First-principles data

formula  symmetry  functional  volume [Å³/atom]
tetragonal Ca2Au4AlSi3  P-4m2, No. 115  DFT-r2SCAN  19.0